PET-OMAD-S (machine-learned potential) gives InGa3PBi3 (space group Pmm2) a ΔHf of 0.02 eV/atom.

r²SCAN+rVV10 predicts that La4PtO8 (space group Cmmm) has a ΔHf of -2.98 eV/atom.

hybrid DFT (HSE06) predicts that Nb2CSb MAX phase has a ΔHf of -0.55 eV/atom.

MACE-MPA-0 (machine-learned potential) gives Lu6As2Sb3Bi (space group C2/m) a ΔHf of -1.10 eV/atom.